DFT results

Within MACE-MPA-0+D3(BJ) (machine-learned potential), ordered Sn$_{0.5}$Si$_{0.5}$O$_2$ (Ima2) is found to have a lowest ω$_{opt}$(Γ) (< 0 if imaginary) of -130.2 cm^-1. Al$_3$As$_3$GaSb (Pmm2) was studied in GFN1-xTB (tight binding), where its lowest ω$_{opt}$(Γ) (< 0 if imaginary) equals -38.52 cm^-1. CuPt-ordered GaP$_{0.5}$As$_{0.5}$ (under biaxial strain of +0.75% in the (0001) plane) was studied in PET-MAD-S 1.6 (machine-learned potential), where its lowest ω$_{opt}$(Γ) (< 0 if imaginary) equals 70.92 cm^-1. Ti (P6/mmm) (-0.5% uniaxial strain parallel to [11-20]) was studied in spline MEAM (force field), where its lowest ω$_{opt}$(Γ) (< 0 if imaginary) equals 132.7 cm^-1. Within PBEsol, RhNiCuAl3 (Cmcm) is found to have a lowest ω$_{opt}$(Γ) (< 0 if imaginary) of -75.65 cm^-1. Within GFN1-xTB (tight binding), BN (P-6m2) (+2% biaxial strain in the (0001) plane) is found to have a lowest ω$_{opt}$(Γ) (< 0 if imaginary) of 13.76 cm^-1. Within PBEsol, BeCdSe$_3$Zn (P3m1) is found to have a lowest ω$_{opt}$(Γ) (< 0 if imaginary) of 37.20 cm^-1. Within PBE, ordered LiCl$_{0.75}$Br$_{0.25}$ (Cmmm) (-2% uniaxial strain parallel to [100]) is found to have a lowest ω$_{opt}$(Γ) (< 0 if imaginary) of 86.94 cm^-1. Within MACE-MPA-0 (machine-learned potential), AlInN$_4$Y$_2$ (P-4m2) is found to have a lowest ω$_{opt}$(Γ) (< 0 if imaginary) of 95.84 cm^-1. Within MACE-MPA-0 (machine-learned potential), AlGa$_4$In$_2$S$_{12}$Sc (P1) (remark: doubtful: it relaxed to a cell whose proportions differ from the given one's by over 8%) is found to have a lowest ω$_{opt}$(Γ) (< 0 if imaginary) of 45.89 cm^-1. ordered Hg$_{0.5}$Zn$_{0.5}$S (P3m1) (-0.8% uniaxial strain parallel to [0001]) was studied in PW91, where its lowest ω$_{opt}$(Γ) (< 0 if imaginary) equals 43.20 cm^-1. Within LDA, ordered TiGa$_{0.5}$Al$_{0.5}$ (P4/mmm) (under biaxial strain of +0.75% in the (001) plane) is found to have a lowest ω$_{opt}$(Γ) (< 0 if imaginary) of 158.7 cm^-1. GaMgO$_4$Sc (R3m) was studied in SevenNet-l3i5+D3(BJ) (machine-learned potential), where its lowest ω$_{opt}$(Γ) (< 0 if imaginary) equals 117.2 cm^-1. H$_6$K$_2$PbSn (P4/mmm) was studied in PET-MAD-S 1.6 (machine-learned potential), where its lowest ω$_{opt}$(Γ) (< 0 if imaginary) equals -1006 cm^-1. Within PBE, α-quartz O$_2$Si (P3$_2$21) (under biaxial strain of -3% in the (0001) plane) is found to have a lowest ω$_{opt}$(Γ) (< 0 if imaginary) of 129.4 cm^-1. AlC$_2$GaLu$_6$ (P4/mmm) was studied in PET-OMat-S (machine-learned potential), where its lowest ω$_{opt}$(Γ) (< 0 if imaginary) equals 58.39 cm^-1. Within PBE+D3, double perovskite Br$_6$Cs$_2$CuIn is found to have a lowest ω$_{opt}$(Γ) (< 0 if imaginary) of -59.83 cm^-1. Within PET-OMat-S (machine-learned potential), CuMn4AlSe8 (F-43m) is found to have a lowest ω$_{opt}$(Γ) (< 0 if imaginary) of 73.28 cm^-1. Within PET-OMAD-S (machine-learned potential), orthorhombic PtSi (Pnma) (+1% biaxial strain in the (001) plane) is found to have a lowest ω$_{opt}$(Γ) (< 0 if imaginary) of -28.44 cm^-1. ordered Hf$_{0.5}$Zr$_{0.5}$O$_2$ (Pc) was studied in PET-OMAD-S (machine-learned potential), where its lowest ω$_{opt}$(Γ) (< 0 if imaginary) equals 100.4 cm^-1. Within GFN1-xTB (tight binding), In3PAs2 (I-4m2) is found to have a lowest ω$_{opt}$(Γ) (< 0 if imaginary) of 23.54 cm^-1. Sn3Sb4 (P63/m) was studied in PET-MAD-S 1.6 (machine-learned potential), where its lowest ω$_{opt}$(Γ) (< 0 if imaginary) equals -31.27 cm^-1. Within PET-OMat-S (machine-learned potential), MgPbS$_2$ (P3m1) is found to have a lowest ω$_{opt}$(Γ) (< 0 if imaginary) of 39.12 cm^-1. half-Heusler TiCoSb (F-43m) was studied in rev-vdW-DF2, where its lowest ω$_{opt}$(Γ) (< 0 if imaginary) equals 229.9 cm^-1.